HSE06 predicts that Nb_Al in Al2Ru (space group I4/mmm) (1 in 18) has a calculated HOMO-LUMO gap of 0.000 eV.
optB88-vdW predicts that O substituting for F in Na2TiF6 (space group P-31m) (1 in 18) has a calculated HOMO-LUMO gap of 0.799 eV.
HSE12s predicts that an ultrathin sheet of In2ZnS4 has a calculated HOMO-LUMO gap of 0.325 eV.
HSE06 gives neutral V_I in a sheet of CoTeI (36-atom cell) a calculated HOMO-LUMO gap of 0.000 eV.
r²SCAN gives neutral Te_i in SnGe5Te6 (space group Pm) (24-atom cell) a calculated HOMO-LUMO gap of 0.000 eV.
GGA-PBEsol predicts that Hg_Zn in ZnAu2At4 (space group P-42m) (1 in 4) has a calculated HOMO-LUMO gap of 0.000 eV.
GGA-PBEsol predicts that N substituting for C (site 4 of 4) in Ta7NbC4 (space group P3m1) (1 in 16) has a calculated HOMO-LUMO gap of 0.000 eV.
OFR2 gives Ru_Ga (site 2 of 3) in ordered In0.625Ga0.375P0.625Sb0.375 (space group P1) (1 in 6) (remark: doubtful: the moment doesn't fit the electron count, so bands are partly filled on this k-mesh) a calculated HOMO-LUMO gap of 0.000 eV.
HSE06 predicts that Zr substituting for Hf in MgHfPt2Bi2 (space group Fdd2) (1 in 4) has a calculated HOMO-LUMO gap of 0.000 eV.
HSE06 gives Bi_Te in SnZnAg2S3Te (space group P1) (1 in 5) a calculated HOMO-LUMO gap of 0.608 eV, a M_tot per cell of 1 Bohr magnetons and a maximum local spin moment of 0.287 Bohr magnetons.
HSE06 gives P_Te (3-fold site) in Sb4Te3 (space group R-3m) (1 in 12) a calculated HOMO-LUMO gap of 0.000 eV.
HSE06 gives a neutral As vacancy (site 4 of 4) in InAl5As6 (space group R3) (24-atom cell) a calculated HOMO-LUMO gap of 0.000 eV and a maximum local spin moment of 0.071 Bohr magnetons.
r²SCAN+rVV10 gives Pt_Co in CoU (space group I213) (1 in 16) a calculated HOMO-LUMO gap of 0.000 eV.
DD-r²SCANH predicts that Sn substituting for Se in Ag3NO3Se (space group R3c) (1 in 4) (remark: doubtful: the k-mesh, or the interpolation on it, may be too coarse) has a calculated HOMO-LUMO gap of 0.489 eV.
r²SCAN+D3(BJ)-ATM gives Pd_Mo in Mo2ZrO8 (space group P-3m1) (16.7% Pd) a calculated HOMO-LUMO gap of 1.207 eV.
evGW@r²SCAN gives I_Cl (site 1 of 3) in MnCaCsCl6 (space group C2) (1 in 18) a calculated HOMO-LUMO gap of 4.081 eV.
DD-r²SCANH gives neutral V_N (site 8 of 8) in ordered Sc0.5In0.125Ga0.375N (space group P3m1) (48-atom cell) a calculated HOMO-LUMO gap of 1.236 eV, a M_tot per cell of 1 Bohr magnetons and a maximum local spin moment of 0.104 Bohr magnetons.
r²SCAN+rVV10 predicts that N substituting for C in C (space group P6/mmm) (1 in 36) has a calculated HOMO-LUMO gap of 0.000 eV.
RS-DDH predicts that O_Cl (3-fold site) in alpha-Y2NCl3 (1 in 12) has a calculated HOMO-LUMO gap of 2.568 eV, a M_tot per cell of 1 Bohr magnetons and a maximum local spin moment of 0.556 Bohr magnetons.
r²SCAN+D4 gives P_Sb (next to 4 Ga) in ordered In0.2Ga0.8As0.4Sb0.6 (space group Cm) (1 in 9) a calculated HOMO-LUMO gap of 0.185 eV.
LDA predicts that neutral V_As in ordered In0.75Al0.25P0.75As0.25 (space group Pmm2) (32-atom cell) has a calculated HOMO-LUMO gap of 0.000 eV.
HSE06 predicts that Ag substituting for Au in Hf3Au2Al (space group Fd-3m) (1 in 8) has a calculated HOMO-LUMO gap of 0.000 eV.
HSE06 gives Mo_Mg in MgC2 (space group P42/mnm) (1 in 16) a calculated HOMO-LUMO gap of 1.574 eV, a M_tot per cell of 2 Bohr magnetons and a maximum local spin moment of 1.610 Bohr magnetons.
HSE06+D3(BJ) gives neutral Cd_i in CdSrSbBr (space group R-3m) (32-atom cell) a calculated HOMO-LUMO gap of 0.000 eV.